First-principles data

[ωB97M-V/SMD//B3LYP-D4] water-induced Si–C bond rupture in a low-κ organosilicate modeled as a Si(OSiH3)(OH)2-CH3 cluster in aqueous solution, neat H₂O, associative path, 3 added explicit H₂O (remark: this method missed its lab check): electronic energy of the product complex relative to the isolated reactants = -117.7 kJ mol⁻¹
[ωB97M-V/SMD//B3LYP-D4] aqueous cleavage of the Si-O bond of SiF2-O in the ring SiF2O(SiH2O)2 (a cluster model of strained SiO2) by F⁻, plus 3 explicit H2O, etchant conc. 1 M, proceeding associatively (remark: this method missed its lab check): electronic energy of the product complex relative to the isolated reactants = -102.8 kJ mol⁻¹
[ωB97M-V/SMD//B3LYP-D4] HF2⁻-induced Si–Si cleavage of SiF3-SiH3 in water (cluster model for Si), plus 3 explicit H2O, etchant conc. 1 M, proceeding associatively (remark: this method missed its lab check): electronic energy of the product complex relative to the isolated reactants = -228.6 kJ mol⁻¹
[ωB97M-V/SMD//B3LYP-D4] the aqueous cleavage of the Si-Ge bond of SiH(GeH3)(OH)-GeH3 (a cluster model of SiGe) by HF, 3 further explicit waters, etchant at 1 mol/L, associative path (remark: this method missed its lab check): electronic energy of the product complex relative to the isolated reactants = -128.3 kJ mol⁻¹